HSE12s predicts that orthorhombic La3FeC3(001) surface (space group Cmcm, no. 63) (film 5.4 angstroms in thickness) (remark: doubtful) has a vacuum work function of 2.39 eV.
r2SCAN+SOC predicts that rhombohedral Sr2P(10-11) surface (space group R-3m, no. 166) (film 11.2 angstroms in thickness) has a surface energy σ of 0.50 J m⁻².
PET-OMat-S (machine-learned potential) predicts that hexagonal Ti4AlSnC2(11-20) surface (space group P-6m2, no. 187) (film 6.2 angstroms in thickness) has a surface energy σ of 2.08 J m⁻².
SG4 gives orthorhombic CaMgS2(001) surface (space group Cmcm, no. 63) (film 10.9 angstroms in thickness) a calculated minimum direct energy gap of 3.128 eV.